Q: What does r²SCAN give for Y2B4C in Immm?
A: The electric field gradient (EFG) V<sub>zz</sub> at yttrium nuclei is 4.94 ×10²¹ V/m², the EFG asymmetry parameter η at the Y site is 0.93, the electric field gradient (EFG) V<sub>zz</sub> at carbon nuclei is -1.94 ×10²¹ V/m² and the EFG asymmetry parameter η at the C site is 0.83.

Task: estimate the r²SCAN+rVV10 result for rhombohedral RbAtBr<sub>2</sub> in R-3m, no. 166.
Answer: electric field gradient (EFG) V<sub>zz</sub> at rubidium nuclei 2.98 ×10²¹ V/m², EFG asymmetry parameter η at the Rb site 0.00, modulus of the rubidium nuclear quadrupole coupling e²Qq/h 9.63 MHz, frequency of the uppermost Rb NQR line 4.81 MHz, electric field gradient (EFG) V<sub>zz</sub> at astatine nuclei 394 ×10²¹ V/m² and EFG asymmetry parameter η at the At site 0.00

Task: estimate the r²SCAN+U result for NiSnO3 in R3c.
Answer: electric field gradient (EFG) V<sub>zz</sub> at nickel nuclei 0.109 ×10²¹ V/m², EFG asymmetry parameter η at the Ni site 0.00, modulus of the nickel nuclear quadrupole coupling e²Qq/h 0.426 MHz, frequency of the uppermost Ni NQR line 0.213 MHz, electric field gradient (EFG) V<sub>zz</sub> at tin nuclei 2.98 ×10²¹ V/m² and EFG asymmetry parameter η at the Sn site 0.00

Task: estimate the r²SCAN result for Mg2RhGa6 in P-3m1.
Answer: electric field gradient (EFG) V<sub>zz</sub> at magnesium nuclei 1.19 ×10²¹ V/m², EFG asymmetry parameter η at the Mg site 0.00, modulus of the magnesium nuclear quadrupole coupling e²Qq/h 5.70 MHz, frequency of the uppermost Mg NQR line 1.71 MHz, electric field gradient (EFG) V<sub>zz</sub> at rhodium nuclei -3.64 ×10²¹ V/m² and EFG asymmetry parameter η at the Rh site 0.00